| Compound | Symmetry | Theory | Volume [Å³/atom] |
|---|---|---|---|
| CaPbBi2Mn4Al2O16 | Pm | r2SCAN+U+rVV10 | 12.1 |
| Ag2ZnSi4H3I3 | P-1 | r2SCAN | 25.3 |
| Ir2PtIn2S2 | C2/m | HSE06 | 18.3 |
| COS | R3m | r2SCAN+rVV10 | 20.3 |
| K8AuO3 | R-3m | r2SCAN+rVV10 | 38.2 |
| Cs2SnGeS4 | P21/c | r2SCAN+rVV10 | 33.6 |
| Y2WIr3 | R-3m | r2SCAN | 18.4 |
| Sn3Ta7O20 | C2/c | PBEsol | 13.0 |